DFT results

1. pristine Mo(110), MoCl5 adsorbed on a full inhibitor layer of butanoic acid (bound by nPrCOOH → C4H7O* + O* + ½ H2; 3.9 per nm²), simulation cell cross-section 1.54 nm²: r2SCAN+rVV10 (remark: not checked against measurements; the adsorbed precursor is ionized, so this holds only at about one per cell) molecular adsorption energy (negative if bound) -1.31 eV
2. methylated a-SiO2 representing SiOCH, with surface densities of 2.8 nm⁻² for Si-CH3 and 1.4 nm⁻² for OH, tricarbonyl(trimethylenemethane)ruthenium adsorbed on a full inhibitor layer of (dimethylamino)dimethyl(3,3,3-trifluoropropyl)silane (bound by SiMe2(C2H4CF3)(NMe2) + H* → SiC5H10F3* + C2H7N; 0.7 per nm²), simulation cell cross-section 1.45 nm²: optB88-vdW//r2SCAN+rVV10 (remark: not checked against measurements; one patch of a glass that a learned potential made; the slab may have a lower form) molecular adsorption energy (negative if bound) -0.78 eV
3. amorphous Al2O3 with 7.2 OH/nm², MoO2Cl2 adsorbed on a full inhibitor layer of butylphosphonic acid (bound by BuPO3H2 + OH* → PC4H10O3* + H2O; 5.4 per nm²), less one molecule per cell,, simulation cell cross-section 1.11 nm²: r2SCAN+rVV10 (remark: not checked against measurements; includes a rearrangement of the surface; one patch of a glass that a learned potential made; the reference layer relaxed to a lower form; the slab has a lower form) molecular adsorption energy (negative if bound) -1.21 eV
4. amorphous Si3N4 surface with 4.3 NH2 nm⁻² and 4.3 NH nm⁻², MoCl5 adsorbed on a full inhibitor layer of benzoic acid (bound by PhCOOH + NH2* → C7H5O2* + NH3; 4.3 per nm²), less one molecule per cell,, simulation cell cross-section 1.16 nm²: HSE06-D3(BJ)//r2SCAN+rVV10 (remark: not checked against measurements; its electronic state is in doubt; one patch of a glass that a learned potential made; the slab has a lower form) molecular adsorption energy (negative if bound) -0.66 eV
5. pristine W(110), MoO2Cl2 adsorbed on a full inhibitor layer of butanethiol (bound by BuSH → C4H9* + S* + ½ H2; 2.7 per nm²), simulation cell cross-section 1.48 nm²: rev-vdW-DF2//r2SCAN+rVV10 (remark: not checked against measurements; the adsorbed precursor is ionized, so this holds only at about one per cell) molecular adsorption energy (negative if bound) -0.78 eV
6. amorphous HfO2 with 6.7 OH/nm², methoxo(methyl)bis(methylcyclopentadienyl)hafnium adsorbed on a full inhibitor layer of aniline (bound by aniline + OH* → C6H6N* + H2O; 4.2 per nm²), less one molecule per cell,, simulation cell cross-section 1.19 nm²: r2SCAN+rVV10 (remark: not checked against measurements; one patch of a glass that a learned potential made) molecular adsorption energy (negative if bound) -0.91 eV
7. pristine Ru(0001), tetrakis(ethylmethylamido)hafnium adsorbed on a full inhibitor layer of acetic acid (bound by AcOH → C2H3O2* + ½ H2; 7.6 per nm²), simulation cell cross-section 1.57 nm²: r2SCAN+rVV10 (remark: not checked against measurements; the inhibitors move aside, over an unknown barrier) molecular adsorption energy (negative if bound) -0.72 eV
8. bare TiN(100) surface, (1-ethyl-1,4-cyclohexadiene)(ethylbenzene)ruthenium adsorbed on a full inhibitor layer of aniline (bound by aniline → C6H6N* + ½ H2; 4.5 per nm²), simulation cell cross-section 1.78 nm²: optB88-vdW//r2SCAN+rVV10 (remark: not checked against measurements; its electronic state is in doubt) molecular adsorption energy (negative if bound) -0.77 eV
9. pristine Cu(111), HfCl4 adsorbed on a full inhibitor layer of butanethiol (bound by BuSH → C4H9S* + ½ H2; 6.1 per nm²), less one molecule per cell,, simulation cell cross-section 1.48 nm²: optB88-vdW//r2SCAN+rVV10 (remark: not checked against measurements) molecular adsorption energy (negative if bound) -0.69 eV
10. amorphous Ta2O5 with 4.7 OH/nm², tricarbonyl(trimethylenemethane)ruthenium adsorbed on a full inhibitor layer of ethanol (bound by EtOH + OH* → C2H5O* + H2O; 4.7 per nm²), less one molecule per cell,, simulation cell cross-section 1.27 nm²: optB88-vdW//r2SCAN+rVV10 (remark: not checked against measurements; one patch of a glass that a learned potential made; the slab has a lower form) molecular adsorption energy (negative if bound) -0.80 eV